Al1 Ga2 Ir2 La2 in Cm by r2SCAN → formation energy from the elements -0.81 eV per atom
In5 Zn2 Zr4 in P2/m, neutral interstitial zinc (Zn_i), 33-atom host supercell by HSE06 → density of states N(E) averaged over approximately EF ± 0.4 eV 0.258 states/eV per atom
CoNiCu2 in R3m by PET-OMat-S (machine-learned potential) (remark: without LO-TO splitting) → highest phonon wavenumber at q = 0 (without LO–TO splitting) 283 cm-1
Co1 Pt1 Zn2 in P4/mmm, neutral cobalt vacancy (V_Co), 32-site supercell, all Δμ = 0 relative to the elemental phases by PBEsol → E_form 0.37 eV
At4 Au2 Zn1 in P-42m, substitutional magnesium impurity at the gold site (Mg_Au), 1-in-8 replacement by PBEsol → cell length a 6.489 Å, lattice constant c 6.136 Å, mean distance between the dopant and its 4 nearest neighbours 2.868 Å, volumetric strain based on volume per atom 2.038 %
Lu2MnSe4 spinel, substitutional sulfur impurity at the selenium site (S_Se), doped with 6.25% sulfur by PBEsol+DMFT → largest lasting magnetic moment of any d shell in the paramagnetic regime 4.794 Bohr magnetons, max. instantaneous d moment 4.816 Bohr magnetons
Co1 Fe2 Nb3 Ti6 in Cmmm by PET-OMat-S (machine-learned potential) → mean atomic volume 15.4 Å³ per atom
N4 Nb1 Ti1 W2 in Amm2, substitutional oxygen impurity at the nitrogen site (O_N) (next to 2 Nb, 1 Ti and 3 W), 1-in-12 replacement by r2SCAN → density of states N(E) averaged over approximately EF ± 0.4 eV 0.348 states/eV per atom
K2 O5 S2 in P21/m, (0 1 0) face, 9.2 Å thick by HSE06 → ionization energy 6.44 eV
La3PSe2 in Immm by r2SCAN+SOC → mean atomic volume 28.3 Å³ per atom
LaTa2Ir2 in I4/mmm, neutral La-on-Ta antisite, 25-atom cell by r2SCAN → average nearest-neighbor outward relaxation at the defect site 0.179 Å, maximum host-atom displacement 0.185 Å
Al3 Cd2 In1 O8 in Cm, substitutional gold impurity at the cadmium site (Au_Cd) (site 2 of 2), 1-in-4 replacement by TASK → total magnetic moment per cell 1 Bohr magnetons, maximum local spin moment 0.363 Bohr magnetons
In4GaAs3Sb2 in R3m, (11-20) surface, 6.6 Å film by r2SCAN → surface formation energy 0.49 J m-2
Ge2 Hf1 Zr1 in Pmc21, (0 1 0) face, 10.7 Å thick by r2SCAN → average nearest-neighbour interatomic distance 2.660 Å, separation of the film's two opposite outermost atomic planes 9.855 Å, shortest nearest-neighbor distance 2.574 Å
Ga4 Ir3 Pd1 Y2 in C222, substitutional cobalt impurity at the iridium site (Co_Ir) (4-fold site), 1-in-9 replacement by MACE-MPA-0 (machine-learned potential) → substitution energy 0.82 eV
Al1 Ir1 Pd1 Zr1 in F-43m, neutral aluminum vacancy (V_Al), 32-atom host supercell by r2SCAN-L → density of states N(E) averaged over approximately EF ± 0.4 eV 0.552 states/eV per atom